Q: What does r2SCAN give for interstitial boron (B(i)) diffusion in Mo3Al (#223) (rate-limiting transition state for 3D diffusion, B with 3 Mo and 2 Al neighbors)?
A: The vibrational energy ħω of B in the fixed host (lower of two modes across the path) is 52 meV and the vibrational energy ħω of B in the fixed host (higher of two modes across the path) is 94 meV.